Calculated properties

## Cu (Fm-3m), periodically ordered alloy containing 1 Au_Cu per 16 Cu lattice sites, neutral Cu$_{15}$Au cell of space group Im-3m, uniaxial tension along [110], other stress components relaxed
r²SCAN results
length of the most stretched Cu–Cu bond at 8.8% tensile strain: 2.789 Å
length of the most stretched Cu–Cu bond at 10% tensile strain: 2.831 Å